With r2SCAN meta-GGA, we obtain for an In atom (bonded to 6 O; 3.97 Å from the defect) at an O vacancy holding one H (charge -1; as H on metal; the missing O was bonded to 3 In; nearest metals In at 1.7 Å, In at 1.9 Å, In at 2.4 Å, Ga at 3.4 Å and In at 3.4 Å) in amorphous In-Ga oxide (In:Ga = 1:1) (remark: such values missed their lab check, which had only other elements; a learned potential made the glass; metals trap two of the electrons, and in HSE06 such forms are almost never as stable as charge +1) a quadrupole coupling C_Q of ¹¹⁵In of 220 MHz and a field-gradient asymmetry η of 0.62.
Calculations on Y_Si in disilicon dinitride oxide (#36) (growth conditions chosen to minimise the dopant's formation energy, chemical potentials of -4.18 eV (Y) and -1.6 eV (Si) referenced to the elements) with r2SCAN with HSE06 band edges (remark: not converged with the cell's size; not checked against measurements) yield a formation energy with Fermi level at valence band top (charge +2) of 5.32 eV, a formation energy with Fermi level at valence band top (charge +1) of 5.86 eV, a formation energy with Fermi level at valence band top (charge -1) of 7.13 eV and a formation energy with Fermi level in mid gap of 3.83 eV.
With ωB97M-V with measured sublimation enthalpies and rev-vdW-DF2's formation energy of the solid, we obtain for the reaction TiCpCl3(g) + 15/2 [AlH(CH3)2]2(g) → Al3Ti(s) + AlCp(g) + 10 Al(CH3)3(g) + AlCl3(g) + 15/2 H2(g) (remark: this method missed its lab check) a reaction enthalpy at 298 K of 4.49 eV.
With HSE06 hybrid DFT, we obtain for Y_Si in beta-silicon nitride (charge 0, spin 1/2, about Cs symmetry, nucleus: Si with 4 N at 1.73 to 1.75 Å, 3.32 Å from the atom with the most spin, mean of 4 alike) (remark: the isotropic part lacks core polarization) a principal ²⁹Si hyperfine value (smallest in size) of 3.23 MHz, a principal ²⁹Si hyperfine value (middle in size) of 4.67 MHz and a principal ²⁹Si hyperfine value (largest in size) of 4.85 MHz.
Calculations on an atom of sulfur replacing nickel at the coincidence interface joining the (110) face of NiAl to the (0001) face of ruthenium (Γ = 1/0.93 atoms/nm², 8:15 interface supercell, twisted by 30°, Ru lattice strained -0.2% and -2.2%) with r2SCAN meta-GGA (remark: this method missed its lab check; an idealized interface, with no sites tried inside the Ru; the conductor would break within itself first) yield a Rice-Wang change in the work of separation per solute atom (negative if embrittling) (solute on the NiAl fracture surface) of -1.59 eV and a change in the work of separation per area (solute on the NiAl fracture surface) of -0.27 J/m².
Calculations on tetragonal (P42/nmc) Hf0.5Zr0.5O2 with Ga on 12.5% of the cation sites and compensating vacancies on 3.12% of the O sites (clamped to the polar phase's (111) plane at -2% biaxial strain, in its own lowest orientation, one quasi-random Hf14Zr14Ga4O62 cell) with r2SCAN meta-GGA (remark: not checked against measurements; the tetragonal cell is distorted, and is tetragonal only on average) yield a shortest edge of the pseudocubic cell of 5.045 Å, a middle edge of the pseudocubic cell of 5.075 Å and a longest edge of the pseudocubic cell of 5.155 Å.
Calculations on dichlorodimethylsilane adsorbed on methylated amorphous SiO2 with 2.8 Si-CH3/nm² and 1.4 OH/nm² (model of SiOCH) (surface cell area 1.45 nm²) with transition-state theory on optB88-vdW//r2SCAN+rVV10 (remark: not checked against measurements; one patch of a glass that a learned potential made; the slab may have a lower form) yield a Arrhenius activation energy of molecular desorption (250 °C) of 0.66 eV, a log10 of the rate constant of molecular desorption in s⁻¹ (150 °C) of 8.5, a log10 of the rate constant of molecular desorption in s⁻¹ (250 °C) of 10.1, a log10 of the rate constant of molecular desorption in s⁻¹ (350 °C) of 11.1 and a log10 of the rate constant of molecular desorption in s⁻¹ (450 °C) of 11.8.
With r2SCAN+rVV10//rev-vdW-DF2, we obtain for adsorbed CH3C(CH3)N on Mo(110) (remark: the same calculation in rev-vdW-DF2 missed its lab check) a formation energy (against CH4(g), NH3(g) and H2(g)) of 0.91 eV.